Task: estimate the HSE06 result for the H_i-Zr_Y complex in cubic Y2O3 in No. 206 (charge -1, spin 1/2, on the Y site with 6 O at a mean 2.28 Å, about C1 symmetry, nucleus: Y with 6 O at 2.25 to 2.35 Å, 3.78 Å from the atom with the most spin) (remark: hardly checked against measurements for such a metal; the isotropic part lacks core polarization).
Answer: smallest-magnitude principal value of the ⁸⁹Y hyperfine tensor -1.87 MHz, ⁸⁹Y hyperfine A-tensor eigenvalue of second-largest magnitude -2.25 MHz and ⁸⁹Y HFC principal value (largest in magnitude) -6.28 MHz